Crystal	Space group	System	Functional	Remark	Eigenvalue of A(²⁹Si) closest to zero [MHz]	²⁹Si A-tensor principal component of second-largest magnitude [MHz]	Largest-magnitude principal component of A(²⁹Si) [MHz]
4H-silicon carbide	-	(Ti_Si + V_C) complex, 4H polytype, charge +1, spin 1/2, on the hexagonal site of C and the quasi-cubic site of Si, about Cs symmetry, nucleus: Si with 4 C at 1.88 to 1.93 Å, 4.79 Å from the atom with the most spin	HSE	the isotropic part lacks core polarization	-17.8	-18.4	-27.7
silicon-I	-	(B_Si + Co_i) complex, charge 0, spin 1, about C3v symmetry, nucleus: Si with 4 Si at 2.35 to 2.37 Å, 4.63 Å from the atom with the most spin, mean of 3 alike	HSE	the isotropic part lacks core polarization	-4.42	-4.60	-6.52
quartz (silicon dioxide)	P3221, No. 154	(B_Si + C_O) complex, charge -1, spin 1, about C1 symmetry, nucleus: Si with 3 O at 1.63 to 1.64 Å and 1 C at 1.78 Å, 1.78 Å from the atom with the most spin	HSE	the isotropic part lacks core polarization	23.6	27.1	33.6
zinc-blende SiGe	F-43m	interstitial C, an ordered alloy, charge -1, spin 1/2, about Cs symmetry, nucleus: Si with 4 Ge at 2.40 to 2.49 Å, 5.86 Å from the atom with the most spin	HSE	the isotropic part lacks core polarization	-71.1	-71.5	-85.3
β-Si3N4	P63/m	S on N's site, charge -2, spin 1/2, on the N site with 3 Si at a mean 1.74 Å, about C1 symmetry, nucleus: Si with 3 N at 1.79 to 1.80 Å and 1 S at 2.21 Å, with the most spin	HSE	this charge is never the stable one; the isotropic part lacks core polarization	-405	-415	-511
IGZO	P2/m, No. 10	(Li_Zn + Si_Ga) complex, Ga and Zn ordered in rows, charge +1, spin 1/2, about C1 symmetry, nucleus: Si with 4 O at 1.64 to 1.68 Å, part of the defect, 5.08 Å from the atom with the most spin	HSE	the isotropic part lacks core polarization	0.11	-0.16	0.16